DFT results

I adatom on Ir(111) with a preadsorbed methylcyclopentadienyl coverage of 1.9 nm⁻², in-plane cell area 1.61 nm²
functional: rev-vdW-DF2
remark: this method missed its lab check on clean surfaces; the clean surface's cell may differ in width
change in adsorption energy relative to the clean surface (positive = weaker binding): 0.21 eV

SiH3N(CH3)2 adsorbed on Co/Si-terminated CoSi(100) precovered with 2.6 acac per nm², 1.56 nm² cell, acac: acetylacetonate
functional: rev-vdW-DF2
remark: this method missed its lab check on clean surfaces; it may split as it lands; an adsorbed state may be short-lived; the clean surface's cell may differ in width; it binds differently on the clean surface
change in adsorption energy relative to the clean surface (positive = weaker binding): 1.66 eV